Calculated properties

| formula | case | method | remark | d_min(Hf–O) [Å] | d_max(Hf–O) [Å] | hafnium–oxygen bond distance to the adsorbate [Å] |
|---|---|---|---|---|---|---|
| hydroxyl-covered monoclinic HfO2(-111) with OH densities of 2.3 nm⁻² (terminal) and 2.3 nm⁻² (bridging) | surface Hf atom (bonded to 6 O, and to O of the adsorbate; 1.8 Å below the adsorbate-free surface's top heavy atom) beside intact adsorbed acetic acid, adsorbate coverage of 0.76 per nm² | r2SCAN+rVV10 | at best metastable, as a reacted form is lower | 2.08 | 2.25 | 2.18 |